DFT results

Calculations on the Ni_Sn defect in cubic SnO2 in Pa-3, #205 (1 of 16 replaced) with r2SCAN yield a substitution energy of 4.15 eV.